Compound & Space group & Case & Theory & Result \\
\hline
orthorhombic PtPdZn$_{2}$ & Pmmm & (110) surface plane, 4.4-Å-thick slab & PBE & workfunction 4.71 eV \\
tetragonal Ni$_{3}$Cu$_{2}$Al$_{5}$ & P4/mmm & - & PET-OMat-S (machine-learned potential) & mean atomic volume 12.5 Å^3/atom \\
rhombohedral HfZrC$_{2}$ & R-3m & neutral zirconium antisite on the hafnium site, 28 atoms/cell & PBEsol & mean radial shift ⟨Δr⟩ of the defect's first neighbours (negative if inward) 0.012 Å; largest atomic shift in the host crystal 0.012 Å \\
tetragonal ZrCuSi$_{2}$ & P4/nmm & (100) surface plane, 7.4-Å-thick slab & PBEsol & workfunction 4.38 eV \\